Calculated properties

Cr2SiO4 (Fddd) by r²SCAN0 → calculated band gap 5.1 eV